Simulation summary

AlF3 in #227, temperature: 300, grain: 20 by Boltzmann equation in r²SCAN → mean lattice thermal conductivity at 300 K by the Boltzmann equation in r2SCAN 14.01 W/(m K), lattice thermal conductivity in its worst direction at 300 K by the Boltzmann equation in r2SCAN 14.01 W/(m K), ratio of the best direction's lattice thermal conductivity to the worst's at 300 K by the Boltzmann equation in r2SCAN 1.00, mean width of the phonons, as a share of their frequency, at 300 K by the Boltzmann equation in r2SCAN 0.99 %, share of the lattice thermal conductivity that is tunnelling between modes at 300 K by the Boltzmann equation in r2SCAN 5.42 %, mean lattice thermal conductivity in r2SCAN at 300 K in grains of 20 nm 5.3 W/(m K) [observed: AlF3 (phase not stated): thermal conductivity 0.31 W/(m K) (cross-plane, 0.194-0.544 um film on sapphire)]
Be4SiO3N2 in I-4m2, temperature: 300, grain: 20 by Boltzmann equation in r²SCAN → mean lattice thermal conductivity at 300 K by the Boltzmann equation in r2SCAN 200.56 W/(m K), lattice thermal conductivity in its worst direction at 300 K by the Boltzmann equation in r2SCAN 95.39 W/(m K), ratio of the best direction's lattice thermal conductivity to the worst's at 300 K by the Boltzmann equation in r2SCAN 2.65, mean width of the phonons, as a share of their frequency, at 300 K by the Boltzmann equation in r2SCAN 0.19 %, share of the lattice thermal conductivity that is tunnelling between modes at 300 K by the Boltzmann equation in r2SCAN 0.12 %, mean lattice thermal conductivity in r2SCAN at 300 K in grains of 20 nm 37.2 W/(m K)
MgGa2GeN4 in #31, temperature: 300, grain: 20 by Boltzmann equation in r²SCAN → mean lattice thermal conductivity at 300 K by the Boltzmann equation in r2SCAN 93.31 W/(m K), lattice thermal conductivity in its worst direction at 300 K by the Boltzmann equation in r2SCAN 90.03 W/(m K), ratio of the best direction's lattice thermal conductivity to the worst's at 300 K by the Boltzmann equation in r2SCAN 1.09, mean width of the phonons, as a share of their frequency, at 300 K by the Boltzmann equation in r2SCAN 0.44 %, share of the lattice thermal conductivity that is tunnelling between modes at 300 K by the Boltzmann equation in r2SCAN 0.17 %, mean lattice thermal conductivity in r2SCAN at 300 K in grains of 20 nm 9.4 W/(m K)
wurtzite BeS in P63mc, temperature: 300, grain: 1000 by Boltzmann equation in r²SCAN → mean lattice thermal conductivity at 300 K by the Boltzmann equation in r2SCAN 119.36 W/(m K), lattice thermal conductivity in its worst direction at 300 K by the Boltzmann equation in r2SCAN 115.93 W/(m K), ratio of the best direction's lattice thermal conductivity to the worst's at 300 K by the Boltzmann equation in r2SCAN 1.04, mean width of the phonons, as a share of their frequency, at 300 K by the Boltzmann equation in r2SCAN 0.32 %, share of the lattice thermal conductivity that is tunnelling between modes at 300 K by the Boltzmann equation in r2SCAN 0.03 %, mean lattice thermal conductivity in grains of 1000 nm at 300 K by the Boltzmann equation in r2SCAN 89.85 W/(m K)
ZnCo2O4 in #227, temperature: 300 by Boltzmann equation in r²SCAN → mean lattice thermal conductivity at 300 K by the Boltzmann equation in r2SCAN 57.73 W/(m K), lattice thermal conductivity in its worst direction at 300 K by the Boltzmann equation in r2SCAN 57.73 W/(m K), ratio of the best direction's lattice thermal conductivity to the worst's at 300 K by the Boltzmann equation in r2SCAN 1.00, mean width of the phonons, as a share of their frequency, at 300 K by the Boltzmann equation in r2SCAN 0.32 %, share of the lattice thermal conductivity that is tunnelling between modes at 300 K by the Boltzmann equation in r2SCAN 1.17 %
BaAu2S2 in I41/amd, temperature: 300 by Boltzmann equation in r²SCAN+rVV10 → mean lattice thermal conductivity at 300 K by the Boltzmann equation in r2SCAN 1.58 W/(m K), lattice thermal conductivity in its worst direction at 300 K by the Boltzmann equation in r2SCAN 0.98 W/(m K), ratio of the best direction's lattice thermal conductivity to the worst's at 300 K by the Boltzmann equation in r2SCAN 1.92, mean width of the phonons, as a share of their frequency, at 300 K by the Boltzmann equation in r2SCAN 2.08 %, share of the lattice thermal conductivity that is tunnelling between modes at 300 K by the Boltzmann equation in r2SCAN 9.38 %
Na2AuP in #63, temperature: 300 by Boltzmann equation in r²SCAN → mean lattice thermal conductivity at 300 K by the Boltzmann equation in r2SCAN 1.34 W/(m K), lattice thermal conductivity in its worst direction at 300 K by the Boltzmann equation in r2SCAN 1.19 W/(m K), ratio of the best direction's lattice thermal conductivity to the worst's at 300 K by the Boltzmann equation in r2SCAN 1.20, mean width of the phonons, as a share of their frequency, at 300 K by the Boltzmann equation in r2SCAN 5.50 %, share of the lattice thermal conductivity that is tunnelling between modes at 300 K by the Boltzmann equation in r2SCAN 13.37 %
Ca2Si5N8 in #9, temperature: 300 by Boltzmann equation in r²SCAN → mean lattice thermal conductivity at 300 K by the Boltzmann equation in r2SCAN 6.12 W/(m K), lattice thermal conductivity in its worst direction at 300 K by the Boltzmann equation in r2SCAN 4.51 W/(m K), ratio of the best direction's lattice thermal conductivity to the worst's at 300 K by the Boltzmann equation in r2SCAN 1.70, mean width of the phonons, as a share of their frequency, at 300 K by the Boltzmann equation in r2SCAN 1.26 %, share of the lattice thermal conductivity that is tunnelling between modes at 300 K by the Boltzmann equation in r2SCAN 11.25 %
MgZr(BO3)2 in #148, temperature: 300 by Boltzmann equation in r²SCAN → mean lattice thermal conductivity at 300 K by the Boltzmann equation in r2SCAN 9.06 W/(m K), lattice thermal conductivity in its worst direction at 300 K by the Boltzmann equation in r2SCAN 7.72 W/(m K), ratio of the best direction's lattice thermal conductivity to the worst's at 300 K by the Boltzmann equation in r2SCAN 1.26, mean width of the phonons, as a share of their frequency, at 300 K by the Boltzmann equation in r2SCAN 1.30 %, share of the lattice thermal conductivity that is tunnelling between modes at 300 K by the Boltzmann equation in r2SCAN 3.00 %
Ba4GeSb4 in P-43n, temperature: 300 by Boltzmann equation in r²SCAN+rVV10 → mean lattice thermal conductivity at 300 K by the Boltzmann equation in r2SCAN 1.29 W/(m K), lattice thermal conductivity in its worst direction at 300 K by the Boltzmann equation in r2SCAN 1.29 W/(m K), ratio of the best direction's lattice thermal conductivity to the worst's at 300 K by the Boltzmann equation in r2SCAN 1.00, mean width of the phonons, as a share of their frequency, in r2SCAN with dispersion forces at 300 K 1.7 %
AsTe2 in #14, temperature: 300 by Boltzmann equation in r²SCAN+rVV10 → mean lattice thermal conductivity at 300 K by the Boltzmann equation in r2SCAN 0.86 W/(m K), lattice thermal conductivity in its worst direction at 300 K by the Boltzmann equation in r2SCAN 0.50 W/(m K), ratio of the best direction's lattice thermal conductivity to the worst's at 300 K by the Boltzmann equation in r2SCAN 2.24, mean width of the phonons, as a share of their frequency, at 300 K by the Boltzmann equation in r2SCAN 2.06 %, share of the lattice thermal conductivity that is tunnelling between modes at 300 K by the Boltzmann equation in r2SCAN 13.37 %
LaAlTeO6 in #149, temperature: 300 by Boltzmann equation in r²SCAN → mean lattice thermal conductivity at 300 K by the Boltzmann equation in r2SCAN 8.22 W/(m K), lattice thermal conductivity in its worst direction at 300 K by the Boltzmann equation in r2SCAN 7.14 W/(m K), ratio of the best direction's lattice thermal conductivity to the worst's at 300 K by the Boltzmann equation in r2SCAN 1.23, mean width of the phonons, as a share of their frequency, at 300 K by the Boltzmann equation in r2SCAN 1.16 %, share of the lattice thermal conductivity that is tunnelling between modes at 300 K by the Boltzmann equation in r2SCAN 2.43 %
AgAlSe2 in #19, temperature: 300 by Boltzmann equation in r²SCAN → mean lattice thermal conductivity at 300 K by the Boltzmann equation in r2SCAN 0.45 W/(m K), mean width of the phonons, as a share of their frequency, at 300 K by the Boltzmann equation in r2SCAN 5.27 %, share of the lattice thermal conductivity that is tunnelling between modes at 300 K by the Boltzmann equation in r2SCAN 46.07 %
SrAl2Te4 in #97, temperature: 300 by Boltzmann equation in r²SCAN+rVV10 → mean lattice thermal conductivity at 300 K by the Boltzmann equation in r2SCAN 1.68 W/(m K), lattice thermal conductivity in r2SCAN with dispersion forces at 300 K in the worst direction 1.04 W/(m K), ratio of the lattice thermal conductivity in r2SCAN with dispersion forces at 300 K in the best direction to that in the worst 2.8, mean width of the phonons, as a share of their frequency, in r2SCAN with dispersion forces at 300 K 1.4 %, share of the lattice thermal conductivity that is tunnelling between modes at 300 K by the Boltzmann equation in r2SCAN 4.00 %
LaScPd2Bi2 in #160, temperature: 300 by Boltzmann equation in r²SCAN → mean lattice thermal conductivity at 300 K by the Boltzmann equation in r2SCAN 2.84 W/(m K), lattice thermal conductivity in its worst direction at 300 K by the Boltzmann equation in r2SCAN 2.06 W/(m K), ratio of the best direction's lattice thermal conductivity to the worst's at 300 K by the Boltzmann equation in r2SCAN 1.57, mean width of the phonons, as a share of their frequency, at 300 K by the Boltzmann equation in r2SCAN 1.30 %, share of the lattice thermal conductivity that is tunnelling between modes at 300 K by the Boltzmann equation in r2SCAN 1.00 %
ZnGe(BO3)2 in #148, temperature: 300, grain: 20 by Boltzmann equation in r²SCAN → mean lattice thermal conductivity at 300 K by the Boltzmann equation in r2SCAN 11.33 W/(m K), lattice thermal conductivity in its worst direction at 300 K by the Boltzmann equation in r2SCAN 8.77 W/(m K), ratio of the best direction's lattice thermal conductivity to the worst's at 300 K by the Boltzmann equation in r2SCAN 1.44, mean width of the phonons, as a share of their frequency, at 300 K by the Boltzmann equation in r2SCAN 1.14 %, share of the lattice thermal conductivity that is tunnelling between modes at 300 K by the Boltzmann equation in r2SCAN 2.64 %, mean lattice thermal conductivity in r2SCAN at 300 K in grains of 20 nm 4.8 W/(m K)
CdI in #194, temperature: 300 by Boltzmann equation in r²SCAN+rVV10 → mean lattice thermal conductivity at 300 K by the Boltzmann equation in r2SCAN 1.01 W/(m K), lattice thermal conductivity in its worst direction at 300 K by the Boltzmann equation in r2SCAN 0.56 W/(m K), ratio of the best direction's lattice thermal conductivity to the worst's at 300 K by the Boltzmann equation in r2SCAN 2.21, mean width of the phonons, as a share of their frequency, at 300 K by the Boltzmann equation in r2SCAN 5.69 %, share of the lattice thermal conductivity that is tunnelling between modes at 300 K by the Boltzmann equation in r2SCAN 5.57 %
CaGa2Si2As2 in R-3m, temperature: 300 by Boltzmann equation in r²SCAN → mean lattice thermal conductivity at 300 K by the Boltzmann equation in r2SCAN 13.90 W/(m K), lattice thermal conductivity in r2SCAN at 300 K in the worst direction 9.69 W/(m K), ratio of the lattice thermal conductivity in r2SCAN at 300 K in the best direction to that in the worst 1.7, mean width of the phonons, as a share of their frequency, in r2SCAN at 300 K 0.7 %, share of the lattice thermal conductivity that is tunnelling between modes at 300 K by the Boltzmann equation in r2SCAN 1.35 %
stannite-type Cu2HgSiTe4, temperature: 300 by Boltzmann equation in r²SCAN → mean lattice thermal conductivity at 300 K by the Boltzmann equation in r2SCAN 2.54 W/(m K), lattice thermal conductivity in its worst direction at 300 K by the Boltzmann equation in r2SCAN 2.18 W/(m K), ratio of the best direction's lattice thermal conductivity to the worst's at 300 K by the Boltzmann equation in r2SCAN 1.25, mean width of the phonons, as a share of their frequency, at 300 K by the Boltzmann equation in r2SCAN 2.34 %, share of the lattice thermal conductivity that is tunnelling between modes at 300 K by the Boltzmann equation in r2SCAN 3.17 %
HgAs2 in #33, temperature: 300 by Boltzmann equation in r²SCAN → mean lattice thermal conductivity at 300 K by the Boltzmann equation in r2SCAN 0.81 W/(m K), lattice thermal conductivity in its worst direction at 300 K by the Boltzmann equation in r2SCAN 0.58 W/(m K), ratio of the best direction's lattice thermal conductivity to the worst's at 300 K by the Boltzmann equation in r2SCAN 1.72, mean width of the phonons, as a share of their frequency, at 300 K by the Boltzmann equation in r2SCAN 3.44 %, share of the lattice thermal conductivity that is tunnelling between modes at 300 K by the Boltzmann equation in r2SCAN 8.44 %
AuAsTe in #15, temperature: 300 by Boltzmann equation in r²SCAN+rVV10 → mean lattice thermal conductivity at 300 K by the Boltzmann equation in r2SCAN 3.71 W/(m K), lattice thermal conductivity in its worst direction at 300 K by the Boltzmann equation in r2SCAN 1.88 W/(m K), ratio of the best direction's lattice thermal conductivity to the worst's at 300 K by the Boltzmann equation in r2SCAN 2.65, mean width of the phonons, as a share of their frequency, at 300 K by the Boltzmann equation in r2SCAN 0.84 %, share of the lattice thermal conductivity that is tunnelling between modes at 300 K by the Boltzmann equation in r2SCAN 1.50 %
GaAl(BO3)2 in #148, temperature: 300, grain: 20 by Boltzmann equation in r²SCAN → mean lattice thermal conductivity at 300 K by the Boltzmann equation in r2SCAN 20.83 W/(m K), lattice thermal conductivity in its worst direction at 300 K by the Boltzmann equation in r2SCAN 19.68 W/(m K), ratio of the best direction's lattice thermal conductivity to the worst's at 300 K by the Boltzmann equation in r2SCAN 1.09, mean width of the phonons, as a share of their frequency, at 300 K by the Boltzmann equation in r2SCAN 0.82 %, share of the lattice thermal conductivity that is tunnelling between modes at 300 K by the Boltzmann equation in r2SCAN 1.65 %, mean lattice thermal conductivity in r2SCAN at 300 K in grains of 20 nm 7.6 W/(m K)
HfSnO4 in P2/c, temperature: 300 by Boltzmann equation in r²SCAN → mean lattice thermal conductivity at 300 K by the Boltzmann equation in r2SCAN 15.79 W/(m K), lattice thermal conductivity in r2SCAN at 300 K in the worst direction 12.5 W/(m K), ratio of the best direction's lattice thermal conductivity to the worst's at 300 K by the Boltzmann equation in r2SCAN 1.44, mean width of the phonons, as a share of their frequency, at 300 K by the Boltzmann equation in r2SCAN 1.09 %, share of the lattice thermal conductivity that is tunnelling between modes at 300 K by the Boltzmann equation in r2SCAN 2.00 %
ZnAs2 in P21/c, temperature: 300 by Boltzmann equation in r²SCAN → mean lattice thermal conductivity at 300 K by the Boltzmann equation in r2SCAN 10.40 W/(m K), lattice thermal conductivity in its worst direction at 300 K by the Boltzmann equation in r2SCAN 9.20 W/(m K), ratio of the best direction's lattice thermal conductivity to the worst's at 300 K by the Boltzmann equation in r2SCAN 1.35, mean width of the phonons, as a share of their frequency, at 300 K by the Boltzmann equation in r2SCAN 1.04 %, share of the lattice thermal conductivity that is tunnelling between modes at 300 K by the Boltzmann equation in r2SCAN 1.63 %